Computed values

crystal & symmetry & system & method & remark & result \\
\hline
a-In-Ga-O (cation ratio In:Ga = 1:5) & - & interstitial H (charge 0; as H on metal; nearest metals Ga at 2.2 Å, Ga at 2.9 Å, In at 3.1 Å, Ga at 3.3 Å and Ga at 3.3 Å) & HSE06 on r2SCAN geometries & not checked against measurements; a learned potential made the glass; the structure isn't a minimum in HSE06; this form is never the stable one in HSE06 & overall ESR hyperfine broadening from In, Ga and H nuclei (standard deviation σ) 24.7 mT; square root of the second central moment of the full EPR spectrum due to In, Ga and H hyperfine interactions without the nucleus contributing most 5.4 mT; participation ratio P of the spin distribution (~180-atom cell, whole cell = 1) 0.013 \\
La + Bi system (two neutral atoms in free space) & - & energies in the center-of-mass system, collision at zero impact parameter, lowest state found & scalar-relativistic LDA & not checked against measurements & distance of closest approach at 300 eV 1.060 Å; distance of closest approach at 1000 eV 0.793 Å; distance of closest approach at 3000 eV 0.583 Å \\
InGaZnO$_{4}$ with an amorphous structure & - & O atom (neighbours Zn at 1.86 Å (which has 3 O), In at 2.04 Å (5 O), In at 2.10 Å (5 O); 3.3 Å from the defect) at an O vacancy (charge +2; the missing O was bonded to 2 In and 1 Ga; nearest metals In at 2.3 Å, Ga at 2.9 Å, In at 3.0 Å, Ga at 3.7 Å and Ga at 3.8 Å), convolved with a 1 eV broadening function, energies calibrated on the observed peak of ZnO & r2SCAN with a full core hole & not checked against measurements; a learned potential made the glass & cross section at the 1st of 4 maxima in the O K-edge NEXAFS spectrum 0.91 Mb; oxygen K-edge photoabsorption cross section at peak 2 of 4 0.74 Mb; σ$_{abs}$ at the 3rd of 4 O K-edge peaks 0.80 Mb; oxygen K-edge X-ray absorption cross section at peak 4 of 4 0.38 Mb \\
three-pulse thermal ALD process for MoSi$_{2}$ with MoCl$_{5}$ first, Si$_{2}$Cl$_{6}$ second and H$_{2}$ third on Si-terminated tetragonal MoSi$_{2}$(112) & - & doses: 10 Pa for 2 s then 100 Pa for 10 s then 100 Pa for 10 s, with 5 s purges & a mean-field microkinetic model on RPBE//rev-vdW-DF2 (worse than guessing on published processes) & this model missed its lab check; some by-products' volatility is assumed; saturation is unsure, as dense layers rebuild the surface; no growth of MoSi2, with solid MoCl2 favoured; that may be false, as this functional puts deposition too far uphill & net growth per cycle (GPC) of Mo at 100 °C -0.019 atoms/nm²; net growth per cycle (GPC) of Si at 100 °C -0.038 atoms/nm² \\
tetragonal (P42/nmc) Hf0.5Zr0.5O2 with Sc on 6.25% of the cation sites and W on 3.12% of the cation sites & - & stress-free, one quasi-random Zr15Hf14Sc2WO64 cell & HSE06 hybrid DFT & not checked against measurements & average high-frequency dielectric constant ε$_{∞}$ 4.61 \\
amorphous SiO$_{2}$ with 4.1 OH per 100 Å² of surface & - & reaction O-H* + SiMe(NMe2)3 → O-SiMe(NMe2)2* + HNMe2 (SiMe(NMe2)3 = tris(dimethylamino)(methyl)silane), surface cell area 1.45 nm² & r2SCAN+rVV10 & this method missed its lab check on barriers; one patch of a glass that a learned potential made; the slab has a lower form & activation energy from the adsorbed state 0.77 eV; apparent barrier (transition state vs. separated reactants) -0.50 eV; largest E$_{a}$ from a path minimum 0.91 eV \\
first transition state in the aqueous oxidation of the Ge-Si bond of GeH(SiH3)(OH)-SiH3 (a cluster model of SiGe) by peracetic acid & - & 3 further explicit waters, etchant at 1 mol/L, multistep oxidation; at this point: Si-O forms & B3LYP-D4/C-PCM & - & d(Ge–Si) for the bond to the leaving group 2.400 Å; unsigned wavenumber of the imaginary mode 40 cm^-1 \\
Y-doped ferroelectric HfO$_{2}$ (Pca21, 6.25% cation substitution, 1.56% of O sites vacant for charge compensation) with dopants filling adjacent (001) cation planes one after another & - & zero stress, Hf$_{30}$Y$_{2}$O$_{63}$ supercell, single domain, axis 1 ∥ long axis, axis 3 ∥ P (fluorite reference) & HSE06 hybrid DFT & not checked against measurements & piezoelectric strain constant d$_{33}$ -1.5 pm/V; piezoelectric strain constant d$_{31}$ -3.2 pm/V; piezoelectric strain constant d$_{32}$ -1.8 pm/V; piezoelectric strain constant d$_{15}$ -2.8 pm/V; piezoelectric strain constant d$_{24}$ 5.8 pm/V; effective d33,f of a film clamped by its substrate, along c -2.99 pm/V \\
iridium & Fm$\bar{3}$m, #225 & interstitial P, p(P2) = 1 bar, compound formation neglected & r2SCAN meta-GGA & not checked against measurements; the small cell strains the interstitial, raising its energy & log10 of the phosphorus solubility (atoms per host atom) at 100 °C -37.2; log10 of the phosphorus solubility (atoms per host atom) at 400 °C -23.0; log10 of the phosphorus solubility (atoms per host atom) at 800 °C -16.3 \\
B on the Si site at the (110) twin boundary in MnP-type NiSi & - & replacing silicon 1.0 Å from the grain-boundary plane, one solute atom for every 0.68 nm² & r2SCAN meta-GGA & not checked against measurements & solute binding energy relative to a substitutional site in bulk NiSi, negative if bound -0.39 eV \\
non-crystalline In–Ga–Zn oxide with [In]:[Ga]:[Zn] = 3:1:2 & - & In atom (bonded to 6 O; 3.43 Å from the defect) at interstitial H (charge -1; as H on metal; nearest metals Ga at 1.8 Å, In at 1.8 Å, Zn at 2.9 Å, In at 3.0 Å and In at 3.3 Å) & r2SCAN meta-GGA & such values missed their lab check, which had only other elements; a learned potential made the glass; usually not the lowest form at this charge & ¹¹⁵In quadrupolar coupling constant C_Q -126 MHz; asymmetry parameter η of the electric field gradient tensor 0.81 \\
the reaction CH3C(C)O* + O* → CH2C(C)O* + OH* on Ru(10-15) & - & - & rev-vdW-DF2 & not checked against measurements & reaction energy at infinite separation of the adsorbed species 0.04 eV \\
the reaction MoNCl2* → MoCl2* + N* on Mo/N-terminated β-Mo2N(001) & - & - & harmonic transition-state theory on optB88-vdW//rev-vdW-DF2 & the same calculation in rev-vdW-DF2 missed its lab check on barriers; the saddle has no imaginary mode on a rigid slab; an earlier saddle may be higher & decadic logarithm of the forward rate coefficient in s⁻¹ at 200 °C 0.6; decadic logarithm of the forward rate coefficient in s⁻¹ at 300 °C 2.8; decadic logarithm of the forward rate coefficient in s⁻¹ at 400 °C 4.4; log10 of the reverse rate coefficient in s⁻¹ per surface site at 300 °C, for unit coverages of the reacting species 1.6 \\
orthorhombic ruthenium diboride & - & r²SCAN geometry, a < c < b setting & HSE06 + Boltzmann transport with a constant relaxation time & the same calculation in r2SCAN missed its lab check on Hall coefficients for a constant mean free path; a component's sign depends on the scattering that is assumed & ordinary R$_{H}$ at 295 K (H ∥ a, low-field limit, negative if electron-like) -0.742 ×10⁻¹⁰ m³/C; 295 K ordinary Hall coeff. (low field, B along b, − for electrons, + for holes) 2.88 ×10⁻¹⁰ m³/C; ordinary weak-field Hall coefficient at 295 K with the field along the c axis (negative for electron-like carriers) 8.26 ×10⁻¹⁰ m³/C; directionally averaged low-field Hall coefficient R$_{0}$ at T = 295 K 3.47 ×10⁻¹⁰ m³/C \\
PdCd & P4/mmm & - & RPBE + Boltzmann transport & the same calculation in r2SCAN missed its lab check & electrical resistivity due to phonon scattering at 295 K, current along a 5.00 uOhm cm; phonon-limited electrical resistivity along c at 295 K 2.50 uOhm cm; directionally averaged electron-phonon resistivity at 295 K 3.75 uOhm cm \\
aqueous cleavage of the Si-O bond of Si(CH3)3-OSi(OH)3 (a cluster model of a silylated oxide or low-k film) by water (helped by HF) & - & adduct-free direct pathway, 1 M etchant, 3 added explicit waters & ωB97M-V/SMD//B3LYP-D4 & this method missed its lab check & gas-phase electronic component of the free-energy barrier at 25 °C 120.5 kJ mol⁻¹; continuum solvation contribution to the Gibbs energy of activation at 25 °C -88.1 kJ mol⁻¹; zero-point correction to the Gibbs free energy barrier at 25 °C 14.1 kJ mol⁻¹; thermal enthalpy component of the free energy barrier at 25 °C -1.8 kJ mol⁻¹; entropy term (-TΔS) of the free energy barrier at 25 °C 59.1 kJ mol⁻¹ \\
P-4m2 Si$_{3}$Ge doped with 1.5×10²¹ cm⁻³ B (4.17% of the Si sites) & - & ordered alloy, periodic array of neutral dopants, site beside 4 Si, at the undoped r2SCAN lattice, site symmetry -42m, no spin-orbit coupling & TASK on r2SCAN geometries & not checked against measurements; another form is close in energy, and other methods may prefer it & number of free holes per dopant atom 1 \\
addition reaction RuO$_{4}$ + BH$_{3}$ → RuH(O)$_{3}$(BH$_{2}$O) in the gas phase & - & - & PBE0-D3(BJ)//ωB97X-D3(BJ) (ωB97X-V for some structures) & not checked against measurements; DFT didn't confirm the whole path; spin-contaminated; a lower saddle may exist & relative enthalpy ΔH of the singlet TS in step 2 of 2 at 298 K (separated reactants as zero) -39.8 kJ mol⁻¹ \\
gaseous GeMe3(OCH2CF3) & - & name: trimethyl(2,2,2-trifluoroethoxy)germane & PBE0-D3(BJ)//ωB97X-D3(BJ) & not checked against measurements; the ion is at best metastable & first VDE of the corresponding monoanion 1.43 eV \\
clean (111)-oriented copper surface & - & one impact of a neutral 5 eV O atom, normal impact on a slab at 0 K, aimed 0.1 Å away from the topmost Cu, with a top Cu atom 0.10 Å off the incident axis and another Cu, 2.1 Å deep, 1.36 Å off it, taken when the force acting on the projectile is strongest & r2SCAN molecular dynamics & one trajectory, not a mean & projectile force F$_{proj}$ 43.8 eV/Å; instantaneous distance of the projectile from the nearest copper atom 1.26 Å; instantaneous penetration depth of the projectile from the topmost host atom (negative above it) -1.27 Å \\
Ne + Re system (two neutral atoms in free space) & - & lowest state found, E(AB) − E(A) − E(B) & scalar-relativistic r2SCAN & not checked against measurements & interaction energy at a separation of 0.6 Å 596.0 eV; interaction energy at a separation of 0.7 Å 336.6 eV; interaction energy at a separation of 0.8 Å 200.2 eV \\
gaseous AlCl2(OH)⁻ & - & doublet, anion of: dichloro(hydroxo)aluminium & ωB97X-D3(BJ) & - & zero-point energy E$_{ZP}$ 0.427 eV; lowest normal-mode frequency (harmonic) 114 cm^-1; highest harmonic vibrational frequency 3914 cm^-1 \\
α-AlF3 & R-3c & N on F's site & DD-RSH-CAM & - & E$_{ZPL}$ (electron capture, initial charge +1) 9.60 eV; E$_{rel}$ (e⁻ capture at q = +1) 3.48 eV; mean phonon energy of the q → q − 1 electron-capture transition with q = +1 58 meV; Huang–Rhys factor (lower bound) for electron capture in the +1 charge state 60.0; classical barrier for nonradiative electron capture in the +1 charge state 2.68 eV; vertical emission energy for radiative electron capture by the +1 state 6.12 eV \\
an isolated pair of neutral S and Br atoms & - & lowest electronic state found, spin-unrestricted & scalar-relativistic r2SCAN & - & expectation value of the total spin-squared operator S² at r = 1.1 Å 0.76; expectation value of the total spin-squared operator S² at r = 1.2 Å 0.76; expectation value of the total spin-squared operator S² at r = 1.3 Å 0.76; expectation value of the total spin-squared operator S² at r = 1.4 Å 0.76; expectation value of the total spin-squared operator S² at r = 1.5 Å 0.76; expectation value of the total spin-squared operator S² at r = 1.6 Å 0.76 \\